DFT results

Compound & Symmetry & System & Functional & Remark & Result \\
\hline
NbB2 & P6/mmm, hexagonal & hydrogen diffusing interstitially & PBEsol on rescaled r2SCAN geometries & not checked against measurements; the real crystal is probably full of vacancies, unlike this ideal one & migration barrier for diffusion in three dimensions (without zero-point energy) 1.24 eV; migration barrier for diffusion in three dimensions (with zero-point energy from r2SCAN) 1.22 eV \\
W & Pm-3n, cubic & sulfur diffusing interstitially & PBEsol on rescaled r2SCAN geometries & not checked against measurements & migration barrier for diffusion in three dimensions (without zero-point energy) 0.87 eV; migration barrier for diffusion in three dimensions (with zero-point energy from r2SCAN) 0.84 eV \\
ZrN & Fm-3m, cubic & argon diffusing interstitially, at rest Ar takes a site of N and pushes that atom out & PBEsol on rescaled r2SCAN geometries & not checked against measurements; the small cell strains the interstitial, raising its energy; the small cell strains the saddle, raising its energy & migration barrier for diffusion in three dimensions (without zero-point energy) 1.35 eV; migration barrier for diffusion in three dimensions (with zero-point energy from r2SCAN) 1.34 eV \\
ZrSi2 & Cmcm, orthorhombic & helium diffusing interstitially & r2SCAN+rVV10 on rescaled r2SCAN geometries & not checked against measurements; reaching this path from the most stable site may cost more & migration barrier for diffusion in three dimensions (without zero-point energy) 1.93 eV; migration barrier for diffusion in three dimensions (with zero-point energy from r2SCAN) 1.90 eV \\
TiB2 & P6/mmm, hexagonal & chlorine diffusing interstitially & PBEsol on rescaled r2SCAN geometries & not checked against measurements; the barrier for three-dimensional diffusion is at rougher settings; one hop wasn't confirmed by a DFT saddle, so a barrier may be higher & migration barrier for diffusion in three dimensions (without zero-point energy) 2.27 eV; migration barrier for diffusion in three dimensions (with zero-point energy from r2SCAN) 2.25 eV \\
NbSi2 & P6_222, hexagonal & boron diffusing interstitially & r2SCAN+rVV10 on rescaled r2SCAN geometries & not checked against measurements & migration barrier for diffusion in three dimensions (without zero-point energy) 2.50 eV; migration barrier for diffusion in three dimensions (with zero-point energy from r2SCAN) 2.48 eV \\
TaC & Fm-3m, cubic & phosphorus diffusing interstitially, at rest P takes a site of C and pushes that atom out & r2SCAN+rVV10 on rescaled r2SCAN geometries & not checked against measurements; the small cell strains the interstitial, raising its energy; the small cell strains the saddle, raising its energy; reaching this path from the most stable site may cost more & migration barrier for diffusion in three dimensions (without zero-point energy) 2.79 eV; migration barrier for diffusion in three dimensions (with zero-point energy from r2SCAN) 2.78 eV \\
Nb2N & P-31m & Cl migration by the interstitial mechanism, at rest Cl takes a site of N and pushes that atom out & r2SCAN+rVV10 on rescaled r2SCAN geometries & not checked against measurements; the lowest interstitial has a host atom off its site, which may take a high barrier to reach; in the undisturbed crystal it would dissolve less, bind to vacancies more strongly and perhaps move faster; the small cell strains the saddle, raising its energy; reaching this path from the most stable site may cost more & migration barrier for diffusion in three dimensions (without zero-point energy) 2.78 eV; migration barrier for diffusion in three dimensions (with zero-point energy from r2SCAN) 2.77 eV \\
TaN & P-6m2, hexagonal & bromine diffusing interstitially, at rest Br takes a site of N and pushes that atom out & RPBE on rescaled r2SCAN geometries & not checked against measurements; the small cell strains the interstitial, raising its energy; the small cell strains the saddle, raising its energy; a lower path may have been missed; reaching this path from the most stable site may cost more & migration barrier for diffusion in three dimensions (without zero-point energy) 5.35 eV; migration barrier for diffusion in three dimensions (with zero-point energy from r2SCAN) 5.33 eV \\
TiAlN2 & I4_1/amd, tetragonal & iodine diffusing interstitially, at rest I takes a site of N and pushes that atom out & PBEsol on rescaled r2SCAN geometries & not checked against measurements; the small cell strains the interstitial, raising its energy; the small cell strains the saddle, raising its energy; a lower path may have been missed; reaching this path from the most stable site may cost more & migration barrier for diffusion in three dimensions (without zero-point energy) 4.12 eV; migration barrier for diffusion in three dimensions (with zero-point energy from r2SCAN) 4.10 eV \\
WN & Pm-3m, cubic & carbon diffusing interstitially, on the way C takes a site of N and pushes that atom out & r2SCAN+rVV10 on rescaled r2SCAN geometries & not checked against measurements; a lower path may have been missed; reaching this path from the most stable site may cost more & migration barrier for diffusion in three dimensions (without zero-point energy) 5.77 eV; migration barrier for diffusion in three dimensions (with zero-point energy from r2SCAN) 5.76 eV \\
Ta4N3 & I4/mmm, tetragonal & carbon diffusing interstitially, on the way C takes a site of N and pushes that atom out & r2SCAN & not checked against measurements; a lower path may have been missed & migration barrier for diffusion in three dimensions (without zero-point energy) 4.60 eV; migration barrier for diffusion in three dimensions (with zero-point energy) 4.58 eV \\